First-principles data

HSE06 predicts that the neutral N interstitial (N_i) in triclinic SrMg11Ni in No. 2 (calculated in a cell of 26 atoms) has a density of electronic states g(E) within roughly 0.4 eV on either side of the Fermi level of 0.407 states/eV per atom.
r2SCAN+SOC gives Cd at the Au position (Cd_Au) in tetragonal CaAuGa6 in No. 123 (1 of 4 replaced) a density of electronic states g(E) within roughly 0.4 eV on either side of the Fermi level of 0.271 states/eV per atom.
LDA gives monoclinic Ni2CuTe6 in No. 12 a density of electronic states g(E) within roughly 0.4 eV on either side of the Fermi level of 0.575 states/eV per atom.
PBEsol gives a neutral Ge vacancy (site 3 of 4) in Ge2Si3C2 in Cm (42-atom cell) a density of electronic states g(E) within roughly 0.4 eV on either side of the Fermi level of 0.254 states/eV per atom.
r2SCAN gives neutral In on the Sc site (In_Sc) in tetragonal Sc2In3 in No. 83 (calculated in a cell of 30 atoms) a density of electronic states g(E) within roughly 0.4 eV on either side of the Fermi level of 0.619 states/eV per atom.
HSE06 predicts that tetragonal RhPt8 in No. 139 has a density of electronic states g(E) within roughly 0.4 eV on either side of the Fermi level of 1.236 states/eV per atom.
HSE06 predicts that Sn2Si5C4Ge3 in P1 has a density of electronic states g(E) within roughly 0.4 eV on either side of the Fermi level of 0.089 states/eV per atom.
PBEsol predicts that Cd at the Pd position (Cd_Pd) in rhombohedral Co3PdNi3 in No. 146 (1 of 4 replaced) has a density of electronic states g(E) within roughly 0.4 eV on either side of the Fermi level of 1.118 states/eV per atom, a spin polarization ratio near the Fermi energy of -62.70 %, a net spin magnetisation per cell of 28.08 Bohr magnetons and a highest spin magnetic moment among all atomic sites of 1.760 Bohr magnetons.